Within r2SCAN with HSE06 band edges, a Si-for-P substitution (Si_P) in monoclinic CdP4 (P21/c) (Wyckoff 4e, fractional coordinates (0.4, 0.6, 0.1), defect formation energy minimized over allowed chemical potentials) is found to have an energy of formation for net charge 0 with the electron chemical potential at the VBM of 0.94 eV and an energy of formation for net charge -1 with the electron chemical potential at the VBM of 0.95 eV.

rhombohedral BaZn (R-3m) was studied in r2SCAN+rVV10, where its energy cost of exfoliation per unit area (ΔE_exf) equals 26.1 meV/Å², its exfoliation energy per atom equals 122 meV/atom, its N(E_F) of the monolayer equals 0.45 per eV per atom, its monolayer work function equals 2.38 eV and its overall nucleus-to-nucleus thickness of the 2D sheet equals 4.13 Å.